Simulation summary

Al5B20C2N23 (space group P1) (two widely spaced dopants) was studied in LAK (remark: doubtful: the moment doesn't fit the electron count, so bands are partly filled on this k-mesh), where its total spin moment per cell equals 1.054 μ_B and its largest atomic spin magnetic moment equals 0.328 μ_B.
Ti substituting for Ag in AgAlS2 (space group P3m1) (1 in 9) was studied in MS1, where its total spin moment per cell equals 3.001 μ_B and its largest atomic spin magnetic moment equals 1.801 μ_B.
Within r2SCAN+rVV10, a Ba_K center in K2NaMnCl6 (space group I4/m) (substitution level 1/6) is found to have a total spin moment per cell of 13 μ_B and a largest atomic spin magnetic moment of 4.130 μ_B.
Within rev-vdW-DF2+U, a P_O center (next to 2 Ti) in layered perovskite strontium orthotitanate (substitution level 1/20) is found to have a total spin moment per cell of 1 μ_B and a largest atomic spin magnetic moment of 0.219 μ_B.
As substituting for O (site 2 of 3) in Y4S3O4 (space group Amm2) (1 in 12) was studied in PBEsol (remark: doubtful), where its total spin moment per cell equals 0.111 μ_B and its largest atomic spin magnetic moment equals 0.044 μ_B.
A Sb_Te center in SrAgTeF (space group P4/nmm) (substitution level 1/8) was studied in r2SCAN+D3(BJ)-ATM (remark: doubtful), where its total spin moment per cell equals 0.333 μ_B and its largest atomic spin magnetic moment equals 0.089 μ_B.
Within PBEsol+U, Mg25Mn2Se27 (space group R3m) (two widely spaced dopants) is found to have a total spin moment per cell of 10.01 μ_B and a largest atomic spin magnetic moment of 4.556 μ_B.
A H_O center (site 1 of 2) in alumina (space group Pbcn) (substitution level 1/24) was studied in r²SCAN, where its total spin moment per cell equals 1 μ_B and its largest atomic spin magnetic moment equals 0.068 μ_B.